Calculated properties

Task: estimate the r2SCAN+rVV10 result for TiZnAl5As7 (P1).
Answer: formation energy -0.5 eV atom⁻¹

Task: estimate the r2SCAN+rVV10 result for LaRu2Si (Cmcm).
Answer: formation energy -0.6 eV atom⁻¹

Q: What does r²SCAN give for NaMg6GaS8 (Fm-3m)?
A: The formation energy is -1.5 eV atom⁻¹.

Q: What does r²SCAN give for Cs2Rb6K6Si4Te3F24 (R-3m)?
A: The formation energy is -3.0 eV atom⁻¹.